1. Si(001)-(2×1):H with non-rebonded SB steps, reaction GeH2(g) + H* → GeH3* (insertion in a surface bond) at a surface Si atom at a step's edge, 4.73 nm² cell: r2SCAN+rVV10 (remark: not checked against measurements) E_a (relative to the adsorbed state) 0.22 eV, apparent barrier referenced to separated reactants -0.75 eV, E_a,rev 1.37 eV
2. β-Si3N4(0001) with mixed OH/NH termination (6.0 and 6.0 groups per nm², respectively), reaction O-H* + MoO2Br2 → O-MoOBr2(OH)*, 1.50 nm² cell: rev-vdW-DF2//r2SCAN+rVV10 (remark: r2SCAN+rVV10 missed its lab check on barriers; a lower path may exist; the slab has a lower form) activation energy E_a referenced to the adsorbed state 1.33 eV, transition-state energy referenced to the reactants at infinite separation 0.69 eV
3. clean Mo(110), reaction C5HF6O2* + H2 → Hhfac + H* at a full inhibitor layer of hexafluoroacetylacetone (enol) (bound by Hhfac → C5HO2F6* + ½ H2; 2.6 per nm²), 1.54 nm² cell: optB88-vdW//r2SCAN+rVV10 (remark: r2SCAN+rVV10 missed its lab check on layers' densities and losses) activation energy E_a referenced to the adsorbed state 1.32 eV, transition-state energy referenced to the reactants at infinite separation 1.02 eV, highest barrier measured from an on-path minimum 2.12 eV, reaction energy with the products still adsorbed, referenced to the separated reactants 0.05 eV, ΔE, separated reactants → separated products 2.83 eV, product desorption energy 2.78 eV
4. otherwise hydrogen-terminated Si(111) surface, reaction CH3* + H* → CH4(g) (recombinative desorption) at two neighbouring top atoms (Ge-CH3 and Ge-H), 1.15 nm² cell: rev-vdW-DF2//r2SCAN+rVV10 (remark: r2SCAN+rVV10 missed its lab check on barriers; a state with two lone dangling bonds may have a lower, spin-polarized form) ΔE‡ 2.34 eV, E_a,rev (from adsorbed products) 1.32 eV
5. hydroxylated (101) surface of α-cristobalite SiO2, 4.9 OH nm⁻², all single silanols, reaction W(CO)6 → W(CO)5* + CO (neutral ligand's displacement), 1.63 nm² cell: r2SCAN+rVV10 (remark: not checked against measurements) E_a (relative to the adsorbed state) 1.53 eV, apparent barrier referenced to separated reactants 0.97 eV, E_a,rev (from adsorbed products) 0.70 eV, overall kinetic barrier for reaction and desorption (largest cumulative climb between any state and a later one) 1.53 eV
6. TiN(111), with a full layer of O in the places of the next N, and H on one O in three, reaction O-H* + MoO2Cl2 → O-MoO2Cl* + HCl (first ligand exchange), 0.93 nm² cell: RPBE//r2SCAN+rVV10 (remark: r2SCAN+rVV10 missed its lab check on barriers; the path was followed in a higher electronic state) E_a (relative to the adsorbed state) 0.93 eV, apparent barrier referenced to separated reactants 0.90 eV, barrier for the back reaction out of an intermediate 0.59 eV, overall kinetic barrier for reaction and desorption (largest cumulative climb between any state and a later one) 0.93 eV
7. clean TiSi2(001) with the C54 structure, reaction HfCpCl3 → HfCl3* + C5H5* (HfCpCl3 = trichloro(cyclopentadienyl)hafnium), 1.57 nm² cell: optB88-vdW//r2SCAN+rVV10 (remark: r2SCAN+rVV10 missed its lab check on barriers; a higher saddle may lie on the way; includes a rearrangement of the surface; other bonds change too; the slab has a lower form) activation energy E_a referenced to the adsorbed state 0.45 eV
8. clean Cu(111), etch step XeF2(g) → F (on 3 Cu) + XeF (on 2 Cu) (XeF2 breaking its Xe-F bond), 0.88 nm² cell: r2SCAN+rVV10 (remark: not checked against measurements; no saddle was found) E_a from the initial state of the path 0.00 eV
9. bare Ru(0001), reaction MeSH → CH3S* + H* (MeSH = methanethiol), 1.01 nm² cell: RPBE//r2SCAN+rVV10 (remark: r2SCAN+rVV10 missed its lab check on barriers) activation energy E_a referenced to the adsorbed state 0.19 eV, transition-state energy referenced to the reactants at infinite separation -0.52 eV
10. mixed-dimer (2×4) reconstruction of clean GaP(001), reaction SiH4(g) → SiH3* + H* (dissociative adsorption; SiH3 goes to the P atom and H to the Ga atom) at the two atoms of one dimer (bare Ga and bare P), 2.36 nm² cell: rev-vdW-DF2//r2SCAN+rVV10 (remark: r2SCAN+rVV10 missed its lab check on barriers) E_a (relative to the adsorbed state) 0.67 eV, apparent barrier referenced to separated reactants 0.48 eV, E_a,rev 1.23 eV, energetic span of the reaction path (largest rise from any state to a later one) 0.67 eV
11. bare amorphous HfO2, etch step CH3F(g) → CH3 (on 1 O) + F (on 1 Hf) (CH3F breaking its C-F bond), 1.19 nm² cell: RPBE//r2SCAN+rVV10 (remark: not checked against measurements; one patch of a glass that a learned potential made) activation energy E_a, referenced to the adsorbed state 1.40 eV, energy of the TS referenced to the separated reactants 1.04 eV, reverse reaction barrier 2.10 eV
12. H-covered Si0.75Ge0.25(001)-2×1, strained to the lattice of Si (−1.0%), reaction H* + H* → H2(g) (recombinative desorption) at neighbouring atoms of two dimers in one row (Si-H and Ge-H), 2.36 nm² cell: RPBE//r2SCAN+rVV10 (remark: r2SCAN+rVV10 missed its lab check on barriers; one random arrangement of the alloy) ΔE‡ 1.78 eV, E_a,rev (from adsorbed products) -0.01 eV, overall kinetic barrier for reaction and desorption (largest cumulative climb between any state and a later one) 1.79 eV